DFT results

Compound	Symmetry	System	Method	Remark	Result	observed
cubic Cs2H6Si	Fm-3m, No. 225	neutral native H interstitial (H(i)), 36-site supercell	mBEEF	-	total spin moment m_s of the cell 1 μB; largest local spin magnetic moment μ_spin 0.114 μB	-
monoclinic AgS2Y	C2/m, No. 12	neutral vacancy on the S sublattice (V(S)) (site 2 of 2), 32-site supercell	r²SCAN	-	mean outward relaxation of the nearest neighbours around the defect -0.283 Å; largest atomic shift in the host crystal 0.772 Å	-
tetragonal InPdTiZr	P4mm, No. 99	-	r²SCAN+SOC	-	formation enthalpy -0.43 eV/atom	-
fcc Tm	-	-	HSE	-	largest local spin magnetic moment μ_spin 1.025 μB; DOS within ~0.2 eV of E_F 0.398 states/eV per atom; spin polarization P close to the Fermi level 13.60 %	Tm (phase not stated): ordered moment = 7 μB (for Tm, 4.2 K, neutron diffraction)
tetragonal CCrN2Ti2	I4mm, No. 107	neutral vacancy on the N sublattice (V(N)) (next to 1 Cr and 5 Ti), relative to the pure elements, supercell of 30 atoms	r²SCAN	not the ground state	E_f 2.87 eV	-
rocksalt SSr(001) slab	Fm-3m, No. 225	9.0 Å thick layer	LDA	-	electron affinity 2.37 eV	-
rhombohedral CdF6Ni	R-3, No. 148	-	r²SCAN	-	calculated maximum gap around the Fermi energy 2.024 eV; calculated gap between the highest occupied and lowest unoccupied levels 2.024 eV	-
monoclinic Hf2ScZn9(100) slab	C2/m, No. 12	4.2 Å thick layer	HSE	doubtful: it includes the strain energy of another functional's geometry	surface formation energy 1.47 J/m²	-
tetragonal PTa(100) slab	I41md, No. 109	6.6 Å thick layer	GGA-PBEsol	-	workfunction 4.90 eV	-
cubic RuTaV2	F-43m, No. 216	neutral vacancy on the vanadium sublattice (v(V)) (next to 4 Ru and 4 V), 32-site supercell	HSE	-	DOS within ~0.4 eV of E_F 0.645 states/eV per atom	-
monoclinic La16Mg9Y2	C2/m, No. 12	close dopant pair	PET-MAD-S 1.6 (machine-learned potential)	-	pair binding energy (negative = bound) 0.004 eV	-
tetragonal Co2Si2W(100) slab	I4/mmm, No. 139	3.5 Å thick layer	r²SCAN	-	DOS within ~0.2 eV of E_F 0.710 states/eV per atom; spin polarization P close to the Fermi level -6.61 %; largest local spin magnetic moment μ_spin 1.392 μB	-